Simulation summary

At the DFT-LDA level, a sheet of 3R-NbSe2 [R3m] (4 layers) shows a cleavage energy Ecl of 0.32 J/m².
At the GGA-PBEsol level, a neutral Sc-site vacancy in orthorhombic lanthanum scandium oxide [Pnma, orthorhombic] (periodic cell with 40 atoms) shows an average outward displacement of the defect's nearest neighbors of 0.109 Å and a maximum host-atom displacement of 0.222 Å.
At the rev-vdW-DF2 level, beta-NaFeO2-type lithium selenoindate (010) (12.6 Å slab) (remark: doubtful: it includes the strain energy of another functional's geometry) shows an E_surf of 0.48 J/m².
According to GGA-PBEsol, a neutral Sb-site vacancy (4-fold site) in SrCu2Sb2 (strontium copper antimonide) [P4/nmm, tetragonal] (periodic cell with 30 atoms) has a DOS near EF (about ±0.4 eV) of 0.285 states/eV per atom.
At the GGA-PBE level, the (001) surface of CoNiGeSi [P21] (13.8 Å film) shows a DOS near EF (about ±0.2 eV) of 0.496 states/eV per atom.
According to rev-vdW-DF2, ordered GeS0.5Te0.25Se0.25 [Pc, monoclinic] has a ρ of 4.936 g/cm^3, a mean nearest-neighbour (NN) spacing of 2.527 Å, a length of lattice vector a of 5.910 Å, a unit cell dimension b of 10.94 Å, a unit cell dimension c of 5.903 Å and a lattice parameter β (conventional cell) of 98.16 °.
At the GGA-PBE level, ordered Al0.75In0.25Sb0.5As0.5 [Cmm2, orthorhombic] shows a reciprocal of the direction-averaged inverse hole effective mass of 0.136 m0, an arithmetic mean of the Voigt and Reuss shear moduli of 30.02 GPa, a Hill Young's modulus EH of 75.76 GPa, a max. Γ phonon freq. (computed cell) of 336.4 1/cm and an energy of mixing ΔE_mix (reference states: Al3InSb4 and Al3InAs4, both in space group P-43m) of 30.48 meV/atom.
According to GGA-PBEsol, a neutral In-on-Sb antisite defect (site 1 of 2) in ordered InP0.25As0.25Sb0.5 [R3m, rhombohedral] (periodic cell with 32 atoms) has an average outward displacement of the defect's nearest neighbors of -0.032 Å and a maximum host-atom displacement of 0.092 Å.
At the optB88-vdW level, an As substitutional on Ge in ordered W0.5Mo0.5Ge0.5Si1.5 [Cm, monoclinic] (As doping level: 16.7%) shows a DOS near EF (about ±0.4 eV) of 0.170 states/eV per atom.
At the mBJ level, CoCdC2O6 [R-3, rhombohedral] shows a net spin moment of 0.30 Bohr magnetons per atom.
At the PBEsol+D3(BJ) level, Ga2AsSb [P3m1] shows a DOS near EF (about ±0.4 eV) of 0.056 states/eV per atom.
According to GGA-PBE, Mg3ZnIn2 [Amm2] has an atomic volume of 22.4 Å^3/atom.